First-principles data

When the ligand transfer F* + SOCl2 → Cl* + SOFCl, which hands Cl to a top Si atom (originally bonded to 3 O and 1 F) on amorphous SiO₂ with 4.1×10¹⁴ F atoms/cm² (periodic surface cell, 1.45 nm² in area) is calculated with r2SCAN+rVV10 (remark: one patch of a glass that a learned potential made; the surface is metastable, as it has a lower form), the ΔE_ZPE for the barrier measured from the adsorbed state is -0.03 eV, the ΔZPE of the transition state relative to the separated reactants is -0.02 eV, the ZPE correction to E_ads before reaction is 0.01 eV and the change in zero-point energy from the separated reactants to the separated products is -0.01 eV. We ran r2SCAN+rVV10 on the reaction Ge2H6(g) → Ge2H5* + H* (dissociative adsorption; Ge2H5 goes to the Ge adatom and H to the Ge rest atom) at an adatom and the nearest rest atom (bare Ge and bare Ge) on clean adatom-covered Ge(111)-(2×2) surface (slab model with a 1.66 nm² lateral cell) and found that its ZPE(TS) − ZPE(adsorbed state) is -0.11 eV, its ZPE(TS) − ZPE(separated reactants) is -0.11 eV, its ZPE(adsorbed state before reaction) − ZPE(separated reactants) is 0.01 eV and its ΔZPE of reaction (separated reactants → product) is 0.02 eV.